{"compound": "insertion reaction SiH3N(CH3)2 + SiHCl → CH3N(CH3)SiH2SiH2Cl in the gas phase", "method": "ωB97X-D3(BJ)", "entropy of activation at 298 K and 1 bar (singlet pathway, from separated reactants) [J/(mol K)]": -174.3, "ZPE correction to the singlet barrier height measured from the isolated reactants [kJ/mol]": 6.3}